RPBE on rescaled rev-vdW-DF2 geometries gives the Si-terminated TaSi2(10-12) slab with one Ti atom substituted for Si in its uppermost atomic plane (remark: the same calculation in rev-vdW-DF2 missed its lab check on pure metals) a substitution energy (Ti taken from solid Ti, Si returned to solid Si) of 1.17 eV and a segregation energy (from the like site 4.2 Å deep, negative if this site is favored) of 0.22 eV.
transition-state theory on HSE06-D3(BJ)//r2SCAN+rVV10 predicts that H2 adsorbed on β-Si3N4(0001) with 6.0 OH and 6.0 NH per nm², carrying the product of O-H* + MoO2Br2 → O-MoO2Br* + HBr (surface cell area 1.50 nm², p = 10 Pa) (remark: not checked against measurements; the reference surface relaxed to a lower form; the slab has a lower form) has a log10 of the equilibrium fractional coverage by the intact molecule, ignoring reactions (250 °C) of -7.9.
r2SCAN gives P on Si's site next to a vacancy of O in α-quartz SiO2 in P3221 (net spin 0 μB at charge +1 and 1 μB at charge 0, in a metastable form at charge 0) (remark: one vibration describes it poorly; from an extrapolated curve; such values missed their lab check) a Huang Rhys factor (charge 0, from the geometry of charge +1) of 88.
r2SCAN+rVV10 gives a Cl atom (in Cl2MoO; bonded to Mo, and to Al of the surface) of the adsorbed product of the step MoO2Cl2 → MoOCl2* + O* on pristine aluminum (111) substrate (adsorbed at a surface density of 0.91 × 10¹⁴ per cm²) (remark: the product may have lower forms) a bond length Cl-Mo of 2.55 Å, a bond length Cl-Al (to the surface) of 2.40 Å and a height above the adsorbate-free surface's top heavy atom of 2.5 Å.
PBE0-D3(BJ)/SMD//B3LYP-D4 gives the Si–O bond-breaking reaction of water with Si(OH)2F-OSi(OH)3 (a cluster mimicking SiO2) promoted by F⁻(aq) (microsolvated by 3 extra waters, 1 mol/L etchant, associative route) (remark: this method missed its lab check) a Gibbs energy barrier at 25 °C (largest rise from the reactants or any minimum reached first) of 66.4 kJ/mol and a log10 of the Eyring rate per bond in s⁻¹ (25 °C, 1 mol/L of etchant) of 1.2.
ωB97M-V//ωB97X-D3(BJ) gives the gas-phase dissociation La(iPrCp)2⁺ (rearranged) → La(iPrCp)⁺ (rearranged) + iPrCp (remark: not checked against measurements) a dissociation energy at 0 K of 4.80 eV.
PBEsol on HSE06 geometries gives a Cr atom occupying a Ga lattice site in β-gallium oxide in C2/m, monoclinic (charge 0, spin 3/2, on the Ga site with 6 O at a mean 2.00 Å, about Cs symmetry, nucleus: Ga with 6 O at 1.94 to 2.09 Å, 3.04 Å from the atom with the most spin, mean of 2 alike) (remark: the isotropic part lacks core polarization) an isotropic ⁶⁹Ga hyperfine coupling a of 38.7 MHz and an axial ⁶⁹Ga hyperfine coupling b (A∥ = a + 2b) of 0.97 MHz.
PBE0-D3(BJ)//ωB97X-D3(BJ) gives the gas-phase dissociative electron attachment e⁻ + Mo(MeCp)(CO)(NO) → Mo(MeCp)(CO)⁻ + NO (remark: not checked against measurements; a ground state's spin is unsure) a thermochemical threshold energy at 0 K of 2.60 eV.
r2SCAN+rVV10 gives the etch step *W + *OH + HF(g) → *W-F + H2O(g) (HF turning OH into H2O; once the site has reacted with 1 HF) on W(110), with half a layer of O in threefold hollows (2×1) (surface unit cell of 1.13 nm²) (remark: not checked against measurements) an adsorption energy before reaction (negative if bound) of -0.61 eV, a reaction energy (from the separated reactants to the separated products) of 0.40 eV, a reaction energy (from the separated reactants to the separated products, at the best site found) of 0.22 eV and a reaction energy (from the separated reactants to the adsorbed products, before desorption) of -0.76 eV.
HSE06 on r2SCAN geometries predicts that an O atom (bonded to 2 In and 1 Ga; 3.71 Å from the defect) at an O vacancy holding two H (charge +2; as one H on metal and a hydroxyl; the missing O was bonded to 2 In, 1 Ga and 1 Zn; nearest metals In at 2.0 Å, Zn at 2.1 Å, Ga at 2.3 Å, In at 2.8 Å and Zn at 3.2 Å) in amorphous InGaZnO4 (remark: such values missed their lab check; a learned potential made the glass) has a quadrupole coupling C_Q of ¹⁷O of 5.80 MHz.
rev-vdW-DF2 gives monolayer WSSe (S-W-Se from bottom to top) on monolayer WSe2 with AbA BcB stacking (stacking sequence read from the bottom up, capital letters denote anions, lattice-matched by strain) (remark: not checked against measurements) an electrostatic potential step (vacuum above minus below) of 564.3 mV, an interlayer shear mode of rigid layers of 16.8 cm-1 and an interlayer breathing mode of rigid layers of 27.0 cm-1.
r2SCAN on HSE06 geometries predicts that the vacancy-Ti pair (V_O–Ti_Hf) in monoclinic hafnium oxide in P21/c, monoclinic (charge +1, spin 1/2, on the O site with 3 Hf at a mean 2.08 Å, about C1 symmetry, nucleus: Hf with 7 O at 2.06 to 2.27 Å, 3.32 Å from the atom with the most spin) has a net spin on the atom (in its Voronoi cell) of 0.004 electrons.